Calculated properties

revPBE run on Ti3Hf(100) surface (space group No. 44), t_film = 7.5 Å finished: calculated bandgap energy = 0.00 eV
PBEsol run on Cr2WTiC2(110) surface (space group No. 99), t_film = 8.5 Å (remark: doubtful) finished: γ_surf = 2.27 J/m^2
LDA run on WNbSe4 (space group No. 59), isolated sheet, 1 layer thick finished: work function = 5.61 eV
PBEsol run on GeSnO4 (space group No. 65), substitutional In impurity at the Ge site (In_Ge), 1 in every 4 substituted finished: energy of substitution = 2.19 eV
HSE06 run on Ba5SrO6 (space group C2/m), Rb substituting for Ba (site 1 of 3), 1 in 10 finished: calculated energy separation between the highest filled and lowest empty states = 0.000 eV
PBEsol run on Pt3Th (space group No. 194) finished: bulk modulus = 199 GPa
r²SCAN+D3(BJ) run on 2H-NbSe2 (space group No. 194), neutral Se self-interstitial (Se_i), 24-atom supercell finished: near-Fermi-level density of states (DOS, window half-width ≈ 0.4 eV) = 0.459 states/eV per atom
PBE run on PtSe2, Bi substituting for Pt in a sheet, 25% Bi finished: work function = 4.93 eV
PBE run on AlScInN3 (space group No. 8) finished: mean nearest-neighbour (NN) distance of scandium for a coordination number of 4 = 2.112 Å
PET-OMat-S (machine-learned potential) run on WAlCN(11-20) surface (space group No. 156), t_film = 7.8 Å finished: γ_surf = 1.59 J/m^2
PBE run on CdMg4S5(11-20) surface (space group No. 160), t_film = 4.1 Å finished: E_vac − E_CBM = 3.39 eV
LDA run on In6P4AsSb (space group No. 8), substitutional Se impurity at the P site (Se_P) (site 1 of 4), Se doping level: 25% finished: calculated energy separation between the highest filled and lowest empty states = 0.000 eV
HSE06 run on BiSbSe2Te (space group R3m), sheet, 2 layers (remark: doubtful: the run may have ended in a false, metastable or unconverged electronic or spin state) finished: E_vac − E_CBM = 4.63 eV
r²SCAN+D3(BJ) run on AlCl3 (space group C2/m), sheet, 2 layers finished: harmonic mean of the directional hole effective masses = 1.816 mₑ
r2SCAN run on MgZnO2 (space group Cm), (010) surface, 8.2 Å film finished: γ_surf = 1.38 J/m^2
PBEsol run on SnSi2S6 (space group No. 5) finished: volume = 22.9 A^3/atom
r2SCAN run on AlB2-type MgB2 (space group No. 191) finished: near-Fermi-level density of states (DOS, window half-width ≈ 0.2 eV) = 0.219 states/eV per atom, average band velocity magnitude at EF = 8.731 10⁵ m/s
rev-vdW-DF2 run on GeSb2Se4 (space group No. 160), substitutional Al impurity at the Ge site (Al_Ge), 1 in every 4 substituted (remark: doubtful) finished: energy of substitution = -0.57 eV
MEAM (force field) run on austenite (Fe), (001) surface, t_film = 7.0 Å (remark: not the ground state) finished: γ_surf = 2.35 J/m^2 [experimental value: Fe (γ, Fm-3m): mean surface energy 2.1 J/m² (polycrystal)]
r2SCAN run on SnGe (space group P4/nmm) finished: near-Fermi-level density of states (DOS, window half-width ≈ 0.4 eV) = 0.460 states/eV per atom
PBEsol run on AlGaPAs (space group No. 156) finished: volume = 21.5 A^3/atom
SevenNet-0 (machine-learned potential) run on Al3GaZnMgO8 (space group No. 160) finished: bulk modulus = 178 GPa
PBE+D3 run on Sb4Ga2Se6Te3 (space group Cm), sheet, 2 layers finished: calculated bandgap energy = 0.26 eV
PBEsol run on AuCu3Sn4 (space group C2/m) finished: lowest Γ-point phonon frequency excluding acoustic modes (imaginary reported as negative) = 50.78 1/cm